Crystal; Symmetry; Method; Remark; Magnetic moment [μB per atom]
spinel Mg2SiO4; -; HSE06; -; 0.00
YPd2Au; P4/mmm; r²SCAN; -; 0.00
MgPbTeO6; P312; r²SCAN; -; 0.00
Zn2NaRbP2; Pmma; r2SCAN+rVV10; -; 0.00
Be2VTiSi2; P-3m1; r²SCAN; the magnetic order is undecided; 0.00
KB4O6F; R3; r²SCAN; -; 0.00
NaAsF6; R-3; HSE06; -; 0.00
LiNaTe2O6; R3; r²SCAN; -; 0.00